DFT results

Calculations on TiW(100) (Fd-3m) [bcc (100)] on SrCO3(101) (Pnma) with r²SCAN+rVV10 (remark: this method failed a lab check: work of separation) yield a work of separation of 0.765 J/m².